Computed values

| crystal | symmetry | functional | electron effective mass m* [m0] |
|---|---|---|---|
| monoclinic sodium copper gold phosphide Na4CuAuP2 | C2/m | DFT-r2SCAN | 0.24 |